Computed values

At the r2SCAN+U level, K2Mn3V2O8(OH)2 in C2/m shows a ΔE_hull of 0.0 meV/atom and a density of 3.48 g/cc.